Computed values

DFT-LDA run on silver palladium oxide Ag₂PdO₂ (#71), (010) biaxial strain, ε = -1% finished: frequency of the lowest Γ-point optical mode (negative values denote imaginary frequencies) = 34.50 1/cm
HSE run on HfTiAg10 (I4/mmm), +1% uniaxial strain along [001], other dimensions held finished: mean density of states in a window of roughly ±0.4 eV centred on E_F = 0.473 states/eV per atom, E_strained − E_unstrained = 0.726 meV atom⁻¹, longitudinal stress in uniaxial tension (+) or compression (−) = 1.163 GPa
HSE06+D3 run on CH₃N₃O₂Se (#2) finished: theoretical VBM–CBM gap = 5.13 eV
PBEsol+SOC run on MnNi2Ga (P4/mmm) finished: theoretical VBM–CBM gap = 0.00 eV; vs measured: MnNi2Ga (phase not stated): band gap = 0 eV (metallic, no gap)
PET-OMat-S (machine-learned potential) run on cobalt aluminum silicide Co₃Al₂Si (#164) finished: cell volume per atom = 11.2 Å³/atom
v2-sregTM run on indium hafnium oxide In₂Hf₂O₇ (#12) finished: electron effective mass = 0.45 m0
HSE run on Mn₂Fe₃Co₂ intermetallic (#8) finished: theoretical VBM–CBM gap = 0.00 eV
DFT-LDA run on NiCu2 (Cmcm) finished: cell volume per atom = 10.5 Å³/atom